Simulation summary

Calculations on Zn substituting for Cu in PtAgCuAl3 (Pmm2) (1 in 4) with HSE yield a D(E) averaged from about 0.4 eV below to about 0.4 eV above E_F of 0.345 states/eV per atom.
With DFT-LDA, we obtain for Pb_Nb in AuNb3 (Pm-3n) (1 out of 24) a D(E) averaged from about 0.4 eV below to about 0.4 eV above E_F of 1.087 states/eV per atom.
Calculations on a neutral Se vacancy (next to 6 Ca) in Ca4LaSe5 (I4/mmm) (30-atom cell) with r2SCAN+SOC yield a D(E) averaged from about 0.4 eV below to about 0.4 eV above E_F of 0.226 states/eV per atom.
Calculations on TiLaPO (P4/nmm) with HSE12 yield a D(E) averaged from about 0.4 eV below to about 0.4 eV above E_F of 0.300 states/eV per atom.
With GGA-PBEsol, we obtain for Zr_Hf in Hf6O (R-3) (1 out of 24) a D(E) averaged from about 0.4 eV below to about 0.4 eV above E_F of 0.598 states/eV per atom.
With MS-PBEl, we obtain for AlIn3AsSb3 (P3m1) a D(E) averaged from about 0.4 eV below to about 0.4 eV above E_F of 0.051 states/eV per atom.
With GGA-PBEsol, we obtain for neutral V_Cu (site 1 of 4) in Cu9AuPt2 (P4/mmm) (48-atom supercell) a D(E) averaged from about 0.4 eV below to about 0.4 eV above E_F of 0.366 states/eV per atom.
Calculations on a neutral Sn vacancy in Sc3RhIn3Sn2 (P31m) (27-atom cell) with DFT-LDA yield a D(E) averaged from about 0.4 eV below to about 0.4 eV above E_F of 0.520 states/eV per atom.
With vdW-DF3-opt1, we obtain for C substituting for Cl in La5Sn3Cl (P63/mcm) (1 in 4) a D(E) averaged from about 0.4 eV below to about 0.4 eV above E_F of 0.758 states/eV per atom.
Calculations on P_O (site 2 of 4) in Ru2CaSrO6 (Amm2) (1 out of 18) with GGA-PBEsol yield a D(E) averaged from about 0.4 eV below to about 0.4 eV above E_F of 0.665 states/eV per atom.
Calculations on Ca_Mg (12-fold site) in Zn4Mg6Sr (P-6m2) (1 out of 18) with GGA-PBEsol yield a D(E) averaged from about 0.4 eV below to about 0.4 eV above E_F of 0.404 states/eV per atom.
With GGA-PBEsol, we obtain for a neutral H interstitial in BaPdRhGe2 (I-4m2) (25-atom cell) a D(E) averaged from about 0.4 eV below to about 0.4 eV above E_F of 0.586 states/eV per atom.
With r2SCAN+D3(BJ)+SOC, we obtain for F substituting for S (6-fold site) in Nb3S4 (P63/m) (1 in 16) a D(E) averaged from about 0.4 eV below to about 0.4 eV above E_F of 0.394 states/eV per atom.
Calculations on neutral V_Co in Ni4PtCo4 (I4/mmm) (27-atom supercell) with r²SCAN yield a D(E) averaged from about 0.4 eV below to about 0.4 eV above E_F of 0.886 states/eV per atom, a spin polarisation of the electronic states near the Fermi level of -67.22 %, a total magnetic moment per cell of 30.98 Bohr magnetons and a largest atomic spin magnetic moment of 2.091 Bohr magnetons.
With r²SCAN, we obtain for Na_Al in Al12W (Im-3) (1 out of 24) a D(E) averaged from about 0.4 eV below to about 0.4 eV above E_F of 0.364 states/eV per atom.
With SG4, we obtain for Sn2Si4CGe5 (R3) a D(E) averaged from about 0.4 eV below to about 0.4 eV above E_F of 0.158 states/eV per atom.
Calculations on a neutral Pt-on-Mo antisite in MoPt3 (P4/mmm) (36-atom cell) with r²SCAN yield a D(E) averaged from about 0.4 eV below to about 0.4 eV above E_F of 0.793 states/eV per atom.
Calculations on CdScMg2 (I4/mmm) with LAK yield a D(E) averaged from about 0.4 eV below to about 0.4 eV above E_F of 0.470 states/eV per atom.
Calculations on V substituting for Fe in FePt3 (P4/mmm) (1 in 8) with OFR2 yield a D(E) averaged from about 0.4 eV below to about 0.4 eV above E_F of 0.882 states/eV per atom, a spin polarisation of the electronic states near the Fermi level of -1.93 %, a total magnetic moment per cell of 4.936 Bohr magnetons and a largest atomic spin magnetic moment of 3.370 Bohr magnetons.
Calculations on Sn3Lu5O (Fmmm) with SOGGA yield a D(E) averaged from about 0.4 eV below to about 0.4 eV above E_F of 0.580 states/eV per atom.
With r²SCAN, we obtain for MoPt5 (P-62m) a D(E) averaged from about 0.4 eV below to about 0.4 eV above E_F of 0.985 states/eV per atom.
Calculations on orthorhombic Al6Mn with optB88-vdW yield a D(E) averaged from about 0.4 eV below to about 0.4 eV above E_F of 0.334 states/eV per atom.
With GGA-PBEsol, we obtain for S_N (site 1 of 2) in Hf4SiN3 (P6_3/mmc) (1 out of 18) (remark: doubtful: the k-mesh, or the interpolation on it, may be too coarse) a D(E) averaged from about 0.4 eV below to about 0.4 eV above E_F of 0.377 states/eV per atom.
Calculations on a neutral C vacancy (site 1 of 4) in NbTi5C6 (P2/m) (24-atom cell) with r2SCAN+SOC yield a D(E) averaged from about 0.4 eV below to about 0.4 eV above E_F of 0.263 states/eV per atom.
With MS-PBEl, we obtain for Mg8Ga (I4/mmm) a D(E) averaged from about 0.4 eV below to about 0.4 eV above E_F of 0.394 states/eV per atom.
With GGA-PBEsol, we obtain for PtPd6Au (P4/mmm) a D(E) averaged from about 0.4 eV below to about 0.4 eV above E_F of 1.561 states/eV per atom.
Calculations on PtCoFe2 (I-4m2) with GGA-PBEsol yield a D(E) averaged from about 0.4 eV below to about 0.4 eV above E_F of 1.080 states/eV per atom, a spin polarisation of the electronic states near the Fermi level of -31.41 % and a largest atomic spin magnetic moment of 2.718 Bohr magnetons.
Calculations on ScY3Ge8 (C222) with r²SCAN yield a D(E) averaged from about 0.4 eV below to about 0.4 eV above E_F of 0.358 states/eV per atom and an energy of mixing ΔE_mix (reference states: YGe2 and ScGe2, both in space group I41/amd) of 12.47 meV per atom.
With HSE, we obtain for neutral B_i in Al8Cu4U (I4/mmm) (26-atom supercell) a D(E) averaged from about 0.4 eV below to about 0.4 eV above E_F of 0.283 states/eV per atom, a spin polarisation of the electronic states near the Fermi level of 7.08 %, a total magnetic moment per cell of 3.987 Bohr magnetons and a largest atomic spin magnetic moment of 1.754 Bohr magnetons.
With HISS, we obtain for Zr_Hf in Rh5VHf2 (Pbam) (1 out of 8) a D(E) averaged from about 0.4 eV below to about 0.4 eV above E_F of 0.406 states/eV per atom.
Calculations on Ni2LiP2 (I4/mmm) with HSEsol yield a D(E) averaged from about 0.4 eV below to about 0.4 eV above E_F of 0.362 states/eV per atom.
Calculations on Ta substituting for Nb (3-fold site) in Nb2CuCS2 (P3m1) (1 in 8) with r2SCAN+SOC yield a D(E) averaged from about 0.4 eV below to about 0.4 eV above E_F of 0.259 states/eV per atom.